* MgCd4S5 in R3m, at 300 K: r²SCAN+rVV10 lattice thermal conductivity within one 100 nm grain (a) 5.3 W/(m K), lattice thermal conductivity within one 100 nm grain (b) 5.3 W/(m K), lattice thermal conductivity within one 100 nm grain (c) 2.4 W/(m K)
* Ni4Pt in I4/m: DFT-r2SCAN (remark: In frozen waves, with the same functional and other k-points, the mode nearest to the one at 147 cm⁻¹ lies at 158, so that frequency is doubtful) highest mode slope 2.8 cm-1/GPa, highest mode Gruneisen parameter 2.44, bulk modulus 224 GPa